DFT results

According to r2SCAN on r2SCAN+rVV10 geometries, a surface Ga atom (bonded to H and 3 O; 0.1 Å above the adsorbate-free surface's top heavy atom) beside reacted SiH4 (split into SiH3 (on O) and H (on Ga)) on clean β-Ga2O3(010) surface (coverage 0.73 per nm²) (remark: the surface is metastable, as it has a lower form; other products may be lower) has a Bader charge on Ga in the ground state of 1.63 e and a q_Bader(Ga) with the core hole (hole charge included) of 2.02 e.
According to r2SCAN, the vacancy-P pair (VGa–PN) in wurtzite GaN (P6_3mc) (charge -3, atom: Ga with 3 N at 1.97 to 1.98 Å and 1 P at 2.23 Å, 2.2 Å from the defect) has a ground-state Bader charge of Ga of 1.33 e and a change in Ga Bader charge relative to the perfect crystal of -0.28 e.
According to r2SCAN, the H-Mg pair (H(i)–Mg(Ga)) in cubic GaAs (charge 0) has a mean Bader charge per atom for 3 Ga atoms lying 4.3 Å from the defect center of 0.67 e, a mean Bader charge per atom for 2 As atoms lying 4.4 Å from the defect center of -0.67 e, a mean Bader charge per atom for 2 Ga atoms lying 4.5 Å from the defect center of 0.66 e and a Bader atomic charge at a single As site (distance to defect centre: 5.8 Å) of -0.67 e.